At the ωB97M-V//ωB97X-D3(BJ) level, the gas-phase oxidative addition Ru(dmbd)(CO)2 + CH4 → RuH(dmbd)(CH3)(CO)2 (dmbd: 2,3-dimethylbutadiene) (remark: this method missed its lab check on activation energies) shows a singlet TS enthalpy at 298 K with respect to the isolated reactants (step 1 of 2) of 39.1 kJ/mol.